Task: estimate the harmonic phonons (r2SCAN, with PBEsol's Born charges) result for Ba₆Gd₂Te₃O₁₈ (space group I4/mmm, tetragonal).
Answer: lowest optical phonon at Γ (negative if imaginary) by r2SCAN 48 cm⁻¹, highest phonon at Γ without the LO shift by r2SCAN 753 cm⁻¹, lowest phonon among the waves that double the cell (negative if imaginary) by r2SCAN 18 cm⁻¹, most imaginary phonon (negative, or 0 if there is none) by r2SCAN 0 cm⁻¹, top of the phonon spectrum by r2SCAN 753 cm⁻¹ and mean phonon frequency by r2SCAN 302 cm⁻¹

Task: estimate the r2SCAN+rVV10, harmonic result for BaPrCuS3 (space group Cmcm).
Answer: lowest optical phonon at Γ (negative if imaginary) by r2SCAN 56 cm⁻¹, highest phonon at Γ without the LO shift by r2SCAN 324 cm⁻¹, lowest phonon among the waves that double the cell (negative if imaginary) by r2SCAN -23 cm⁻¹, most imaginary phonon (negative, or 0 if there is none) by r2SCAN -23 cm⁻¹ and top of the phonon spectrum by r2SCAN 325 cm⁻¹

Q: What does r2SCAN, harmonic give for Y₂Au₃Al₅ (space group Cmc2₁, orthorhombic) (element: Al)?
A: The lowest optical phonon at Γ (negative if imaginary) by r2SCAN is 48 cm⁻¹, the highest phonon at Γ without the LO shift by r2SCAN is 348 cm⁻¹, the lowest phonon among the waves that double the cell (negative if imaginary) by r2SCAN is 29 cm⁻¹, the most imaginary phonon (negative, or 0 if there is none) by r2SCAN is 0 cm⁻¹, the top of the phonon spectrum by r2SCAN is 349 cm⁻¹ and the mean phonon frequency by r2SCAN is 179 cm⁻¹.

Q: What does r2SCAN, harmonic give for CaAlO(BO₃) (space group Ccc2, orthorhombic)?
A: The lowest optical phonon at Γ (negative if imaginary) by r2SCAN is 83 cm⁻¹, the highest phonon at Γ without the LO shift by r2SCAN is 1383 cm⁻¹, the lowest phonon among the waves that double the cell (negative if imaginary) by r2SCAN is 45 cm⁻¹, the most imaginary phonon (negative, or 0 if there is none) by r2SCAN is 0 cm⁻¹, the top of the phonon spectrum by r2SCAN is 1398 cm⁻¹ and the mean phonon frequency by r2SCAN is 516 cm⁻¹.